Calculated properties

According to binary-encounter-Bethe (BEB) theory on G0W0 levels//ωB97X-D3(BJ), gaseous Cu(thd) (name: (2,2,6,6-tetramethyl-3,5-heptanedionato)copper) (remark: not checked against measurements) has an electron-impact ionisation rate coefficient for Maxwellian electrons at kT = 2 eV of 9.2e-16 m³/s, an electron-impact ionisation rate coefficient for Maxwellian electrons at kT = 3 eV of 7.1e-15 m³/s, an electron-impact ionisation rate coefficient for Maxwellian electrons at kT = 5 eV of 4.6e-14 m³/s and an electron-impact ionisation rate coefficient for Maxwellian electrons at kT = 10 eV of 2.4e-13 m³/s. According to binary-encounter-Bethe (BEB) theory on G0W0 levels//ωB97X-D3(BJ), gaseous SiCl3(NMe2) (name: trichloro(dimethylamino)silane) (remark: not checked against measurements) has an electron-impact ionisation rate coefficient for Maxwellian electrons at kT = 2 eV of 3.7e-16 m³/s, an electron-impact ionisation rate coefficient for Maxwellian electrons at kT = 3 eV of 3.5e-15 m³/s, an electron-impact ionisation rate coefficient for Maxwellian electrons at kT = 5 eV of 2.5e-14 m³/s and an electron-impact ionisation rate coefficient for Maxwellian electrons at kT = 10 eV of 1.4e-13 m³/s. At the binary-encounter-Bethe (BEB) theory on G0W0 levels//ωB97X-D3(BJ) level, gaseous GeCl(NMe2)2 (name: chlorobis(dimethylamido)germanium) (remark: not checked against measurements) shows an electron-impact ionisation rate coefficient for Maxwellian electrons at kT = 2 eV of 8.6e-16 m³/s, an electron-impact ionisation rate coefficient for Maxwellian electrons at kT = 3 eV of 6e-15 m³/s, an electron-impact ionisation rate coefficient for Maxwellian electrons at kT = 5 eV of 3.6e-14 m³/s and an electron-impact ionisation rate coefficient for Maxwellian electrons at kT = 10 eV of 1.8e-13 m³/s. At the binary-encounter-Bethe (BEB) theory on G0W0 levels//ωB97X-D3(BJ) level, gaseous Sc(SiMe3)Cl2 (name: dichloro(trimethylsilyl)scandium) (remark: not checked against measurements) shows an electron-impact ionisation rate coefficient for Maxwellian electrons at kT = 2 eV of 7.8e-16 m³/s, an electron-impact ionisation rate coefficient for Maxwellian electrons at kT = 3 eV of 6e-15 m³/s, an electron-impact ionisation rate coefficient for Maxwellian electrons at kT = 5 eV of 3.7e-14 m³/s and an electron-impact ionisation rate coefficient for Maxwellian electrons at kT = 10 eV of 1.8e-13 m³/s. According to binary-encounter-Bethe (BEB) theory on Hartree-Fock orbitals with an ωB97M-V threshold, gaseous Nb(tBu)Cl4 (name: (tert-butyl)tetrachloroniobium) (remark: not checked against measurements) has an electron-impact ionisation rate coefficient for Maxwellian electrons at kT = 2 eV of 3.8e-16 m³/s, an electron-impact ionisation rate coefficient for Maxwellian electrons at kT = 3 eV of 3.8e-15 m³/s, an electron-impact ionisation rate coefficient for Maxwellian electrons at kT = 5 eV of 2.9e-14 m³/s and an electron-impact ionisation rate coefficient for Maxwellian electrons at kT = 10 eV of 1.7e-13 m³/s. According to binary-encounter-Bethe (BEB) theory on Hartree-Fock orbitals with an ωB97M-V threshold, gaseous Cu(acac)(C2Me2) (name: (acetylacetonato)(2-butyne)copper) (remark: not checked against measurements) has an electron-impact ionisation rate coefficient for Maxwellian electrons at kT = 2 eV of 6.7e-16 m³/s, an electron-impact ionisation rate coefficient for Maxwellian electrons at kT = 3 eV of 4.5e-15 m³/s, an electron-impact ionisation rate coefficient for Maxwellian electrons at kT = 5 eV of 2.8e-14 m³/s and an electron-impact ionisation rate coefficient for Maxwellian electrons at kT = 10 eV of 1.5e-13 m³/s. According to binary-encounter-Bethe (BEB) theory on G0W0 levels//ωB97X-D3(BJ), gaseous Ta(NMe2)3 (name: tris(dimethylamido)tantalum) (remark: not checked against measurements) has an electron-impact ionisation rate coefficient for Maxwellian electrons at kT = 2 eV of 6e-15 m³/s, an electron-impact ionisation rate coefficient for Maxwellian electrons at kT = 3 eV of 2.2e-14 m³/s, an electron-impact ionisation rate coefficient for Maxwellian electrons at kT = 5 eV of 8e-14 m³/s and an electron-impact ionisation rate coefficient for Maxwellian electrons at kT = 10 eV of 3e-13 m³/s. At the binary-encounter-Bethe (BEB) theory on G0W0 levels//ωB97X-D3(BJ) level, gaseous GeCl2(OH2) (name: aquadichlorogermanium) (remark: not checked against measurements) shows an electron-impact ionisation rate coefficient for Maxwellian electrons at kT = 2 eV of 3.5e-16 m³/s, an electron-impact ionisation rate coefficient for Maxwellian electrons at kT = 3 eV of 3e-15 m³/s, an electron-impact ionisation rate coefficient for Maxwellian electrons at kT = 5 eV of 2e-14 m³/s and an electron-impact ionisation rate coefficient for Maxwellian electrons at kT = 10 eV of 9.8e-14 m³/s. At the binary-encounter-Bethe (BEB) theory on G0W0 levels//ωB97X-D3(BJ) level, gaseous CHClBr2 (name: dibromochloromethane) (remark: not checked against measurements) shows an electron-impact ionisation rate coefficient for Maxwellian electrons at kT = 2 eV of 3.6e-16 m³/s, an electron-impact ionisation rate coefficient for Maxwellian electrons at kT = 3 eV of 3.2e-15 m³/s, an electron-impact ionisation rate coefficient for Maxwellian electrons at kT = 5 eV of 2.1e-14 m³/s and an electron-impact ionisation rate coefficient for Maxwellian electrons at kT = 10 eV of 1.1e-13 m³/s. According to binary-encounter-Bethe (BEB) theory on G0W0 levels//ωB97X-D3(BJ), gaseous BMe2(OEt) (name: ethoxydimethylborane) (remark: not checked against measurements) has an electron-impact ionisation rate coefficient for Maxwellian electrons at kT = 2 eV of 2.1e-16 m³/s, an electron-impact ionisation rate coefficient for Maxwellian electrons at kT = 3 eV of 2.2e-15 m³/s, an electron-impact ionisation rate coefficient for Maxwellian electrons at kT = 5 eV of 1.7e-14 m³/s and an electron-impact ionisation rate coefficient for Maxwellian electrons at kT = 10 eV of 1e-13 m³/s. According to binary-encounter-Bethe (BEB) theory on G0W0 levels//ωB97X-D3(BJ), gaseous [CuF]2 (name: copper monofluoride dimer) (remark: not checked against measurements) has an electron-impact ionisation rate coefficient for Maxwellian electrons at kT = 2 eV of 2.2e-16 m³/s, an electron-impact ionisation rate coefficient for Maxwellian electrons at kT = 3 eV of 1.8e-15 m³/s, an electron-impact ionisation rate coefficient for Maxwellian electrons at kT = 5 eV of 1.1e-14 m³/s and an electron-impact ionisation rate coefficient for Maxwellian electrons at kT = 10 eV of 6e-14 m³/s. At the binary-encounter-Bethe (BEB) theory on Hartree-Fock orbitals with an ωB97M-V threshold level, gaseous Ga(OAc)3 (name: tris(acetato)gallium) (remark: not checked against measurements) shows an electron-impact ionisation rate coefficient for Maxwellian electrons at kT = 2 eV of 1.7e-16 m³/s, an electron-impact ionisation rate coefficient for Maxwellian electrons at kT = 3 eV of 2e-15 m³/s and an electron-impact ionisation rate coefficient for Maxwellian electrons at kT = 5 eV of 1.7e-14 m³/s. According to binary-encounter-Bethe (BEB) theory on G0W0 levels//ωB97X-D3(BJ), gaseous WO2(NMe2) (name: (dimethylamido)dioxotungsten) (remark: not checked against measurements) has an electron-impact ionisation rate coefficient for Maxwellian electrons at kT = 2 eV of 3.6e-16 m³/s, an electron-impact ionisation rate coefficient for Maxwellian electrons at kT = 3 eV of 3e-15 m³/s, an electron-impact ionisation rate coefficient for Maxwellian electrons at kT = 5 eV of 2e-14 m³/s and an electron-impact ionisation rate coefficient for Maxwellian electrons at kT = 10 eV of 1.1e-13 m³/s. At the binary-encounter-Bethe (BEB) theory on G0W0 levels//ωB97X-D3(BJ) level, gaseous MoO2(OMe)2 (name: dimethoxodioxomolybdenum) (remark: not checked against measurements) shows an electron-impact ionisation rate coefficient for Maxwellian electrons at kT = 2 eV of 2.2e-16 m³/s, an electron-impact ionisation rate coefficient for Maxwellian electrons at kT = 3 eV of 2.2e-15 m³/s, an electron-impact ionisation rate coefficient for Maxwellian electrons at kT = 5 eV of 1.7e-14 m³/s and an electron-impact ionisation rate coefficient for Maxwellian electrons at kT = 10 eV of 1e-13 m³/s. At the binary-encounter-Bethe (BEB) theory on G0W0 levels//ωB97X-D3(BJ) level, gaseous TeOF4 (name: tetrafluorooxotellurium) (remark: not checked against measurements) shows an electron-impact ionisation rate coefficient for Maxwellian electrons at kT = 2 eV of 3e-17 m³/s, an electron-impact ionisation rate coefficient for Maxwellian electrons at kT = 3 eV of 4.6e-16 m³/s, an electron-impact ionisation rate coefficient for Maxwellian electrons at kT = 5 eV of 5e-15 m³/s and an electron-impact ionisation rate coefficient for Maxwellian electrons at kT = 10 eV of 3.9e-14 m³/s. At the binary-encounter-Bethe (BEB) theory on G0W0 levels//ωB97X-D3(BJ) level, gaseous Nb(SiMe3)F4 (name: tetrafluoro(trimethylsilyl)niobium) (remark: not checked against measurements) shows an electron-impact ionisation rate coefficient for Maxwellian electrons at kT = 2 eV of 3.2e-16 m³/s, an electron-impact ionisation rate coefficient for Maxwellian electrons at kT = 3 eV of 2.9e-15 m³/s, an electron-impact ionisation rate coefficient for Maxwellian electrons at kT = 5 eV of 2.2e-14 m³/s and an electron-impact ionisation rate coefficient for Maxwellian electrons at kT = 10 eV of 1.3e-13 m³/s.